| formula | case | theory | remark | isotropic component of the aluminum-27 hyperfine interaction [MHz] | ²⁷Al dipolar hyperfine coupling b (A_∥ = a_iso + 2b) [MHz] |
|---|---|---|---|---|---|
| alpha-Al2O3 | Co incorporated on the Al sublattice (Co_Al), charge -2, spin 1, about C3 symmetry, nucleus: Al with 6 O at 1.90 to 1.93 Å, 2.6 Å from the atom with the most spin | PBEsol on HSE06 geometries | the isotropic part lacks core polarization | -1.76 | 0.93 |